First-principles data

Within PBE, an ultrathin sheet of Hf₂TiSnS₈ (in-plane uniaxial ε = +1%, ⊥ shortest lattice translation) is found to have an electron affinity of 5.67 eV.
Within LDA, an ultrathin sheet of LiAlI₄ (at the lattice parameters of LiFeI₄) is found to have an electron affinity of 4.51 eV.
An ultrathin sheet of MgI₂ was studied in HSE06, where its electron affinity equals 2.41 eV.
A sheet of PbSe (on the lattice of SnSe) was studied in r2SCAN, where its electron affinity equals 2.82 eV.
Within revPBE+D3, an ultrathin sheet of Bi₂S₃ (at the lattice parameters of Bi₂Se₃) is found to have an electron affinity of 5.54 eV.
Within HSE06, an ultrathin sheet of AlI₃ is found to have an electron affinity of 3.49 eV.
An ultrathin sheet of Sn₃Se₄S₂ (εyy = +2%, other strain components zero, y in-plane and ⊥ shortest lattice vector) was studied in PBEsol, where its electron affinity equals 5.36 eV.
A sheet of WS2 (+1% biaxial strain in its plane) was studied in HSE06, where its electron affinity equals 4.17 eV.
Within r2SCAN+D3(BJ)-ATM, an ultrathin sheet of HfSeTe is found to have an electron affinity of 4.72 eV.
An ultrathin sheet of W₂S₃Se (in-plane uniaxial ε = +0.5%, ⊥ shortest lattice translation) was studied in PBEsol (remark: doubtful), where its electron affinity equals 3.56 eV.
Within PBE, an ultrathin sheet of W₂SSe₃ (remark: doubtful) is found to have an electron affinity of 3.48 eV.
Within r2SCAN, a sheet of HgI2 (on the lattice of CdI2) is found to have an electron affinity of 4.68 eV.
An ultrathin sheet of V₂O₅ was studied in HSE06, where its electron affinity equals 6.23 eV.
Within PBEsol, an ultrathin sheet of WMo₂S₄TeSe (remark: doubtful) is found to have an electron affinity of 3.58 eV.
An ultrathin sheet of As₂Te₃ was studied in RPBE+D3, where its electron affinity equals 4.11 eV.
Within RPBE, an ultrathin sheet of GaS is found to have an electron affinity of 3.57 eV.
Within PBEsol, an ultrathin sheet of GaTe (uniaxial Δa/a0 = +0.75%, with a the shortest lattice vector) is found to have an electron affinity of 3.87 eV.
An ultrathin sheet of PbTiBr₆ was studied in HSE06, where its electron affinity equals 4.79 eV.
Within LDA+SOC, an ultrathin sheet of Ge₂SeTe (in-plane uniaxial ε = -2%, ⊥ shortest lattice translation) is found to have an electron affinity of 3.93 eV.
Within HSE06, an ultrathin sheet of As (in-plane uniaxial ε = +3%, ⊥ shortest lattice translation) is found to have an electron affinity of 3.59 eV.
An ultrathin sheet of Li₃ScGa₂S₆ (at the lattice parameters of Li₃AlGa₂S₆) was studied in PBE, where its electron affinity equals 4.33 eV.
An ultrathin sheet of HfZrN₂Br₂ (in-plane uniaxial ε = +6%, ⊥ shortest lattice translation) was studied in r2SCAN (remark: doubtful), where its electron affinity equals 4.48 eV.
An ultrathin sheet of WMoS₄ (in-plane uniaxial ε = +1.5%, ⊥ shortest lattice translation) was studied in HSE06@PBE, where its electron affinity equals 3.66 eV.
An ultrathin sheet of InGaSeTe (-1.2% in-plane biaxial strain) was studied in PBE0@PBE (remark: doubtful), where its electron affinity equals 3.68 eV.
Within PBEsol, a sheet of TiPtS2Se2 (on the lattice of SnPtS2Se2) (remark: doubtful) is found to have an electron affinity of 5.18 eV.
An ultrathin sheet of W₂Mo₂S₅Se₃ was studied in PBE (remark: doubtful), where its electron affinity equals 3.82 eV.
A sheet of Sb2S3 (+1% biaxial strain in its plane) was studied in PBEsol, where its electron affinity equals 5.33 eV.
Within PBE, a sheet of ZrPtS2Se2 (remark: doubtful) is found to have an electron affinity of 5.21 eV.
A sheet of Zr4SSe7 (+1.5% biaxial strain in its plane) was studied in r2SCAN, where its electron affinity equals 5.09 eV.
Within HSEsol, an ultrathin sheet of MoTe₂ is found to have an electron affinity of 3.58 eV.
An ultrathin sheet of SnPtS₂Te₂ was studied in r2SCAN (remark: doubtful), where its electron affinity equals 4.34 eV.
An ultrathin sheet of CdTeMoO₆ (in-plane uniaxial ε = +1.5%, ⊥ shortest lattice translation) was studied in PBE0@PBE, where its electron affinity equals 3.92 eV.